Ba2VN3 in Cmce, no. 64, Ba vacancy defect, 8f position, fractional coordinates 0, 0.06, 0.15, synthesis conditions most favouring the defect; r2SCAN with HSE06 band edges (remark: further charges may be stable); E_f(q = -1, E_F = E_VBM) 4.01 eV; E_f(q = -2, E_F = E_VBM) 4.54 eV
berlinite (AlPO4) in P3121, N on O's site, site 6c at 0.16 0.74 0.78, in the growth that favours it most; r2SCAN with HSE06 band edges; defect formation energy at mid-gap 2.40 eV
chalcopyrite GaAlAs2, substitutional Si impurity at the Al site; r2SCAN with HSE06 band edges; charge-state transition level (+/0) referenced to the VBM 1.90 eV; charge-state transition level (+/0) under the CBM 0.17 eV; charge-state transition level (0/-) referenced to the VBM 2.03 eV; charge-state transition level (0/-) under the CBM 0.05 eV
LiPrO2 in P21/c, Cl on O's site, site 4e at 0.07 0.63 0.8; r2SCAN with HSE06 band edges (remark: further charges may be stable); no. of unpaired e⁻ (charge +1) 0.00; no. of unpaired e⁻ (charge 0) 1
(101)-oriented FeSnF4 surface in P-1, no. 2, top layer F, then Fe and, on the other side, top layer SnF, then F; r2SCAN+U; surface energy averaged over both terminations 0.35 J/m²; average isotropic surface stress (positive = tensile) 0.1 N/m
(110)-oriented CuNiCr2O8 surface in C2/m, no. 12, top layer O, then Cr and 3 O, from the bulk band edges; DFT-HSE06; E_vac − E_VBM 9.5 eV
(110)-oriented SnP2O6 surface in P21/c, no. 14, top layer O, then O, P, 3 O, PO, SnO, PO and P, from the bulk band edges; DFT-HSE06; conduction band minimum below the vacuum level 2.5 eV
(110)-oriented LuYO3 surface in C2, no. 5, top layer Lu3O3, then YO3, from the bulk band edges; DFT-r2SCAN; E_vac − E_VBM 5.2 eV
LaCu0.75Rh0.25Ge2 in Cmcm, random alloy; DFT-r2SCAN; heat of formation -0.7 eV atom⁻¹
antiperovskite Mg3BiN, substitutional C impurity at the N site, in the growth regime where the defect forms most readily; r2SCAN with HSE06 band edges; defect formation energy at mid-gap 0.78 eV
As2Se3 in C2/m, interstitial H, in the growth that favours it most; r2SCAN+rVV10 with HSE06 band edges; defect formation energy at mid-gap 1.35 eV
MgGeTeO6 in P-31c, no. 163, neutral Te vacancy defect, μ_Te at the Te-rich limit; DFT-r2SCAN; total magnetic moment change ΔM 0.0 μB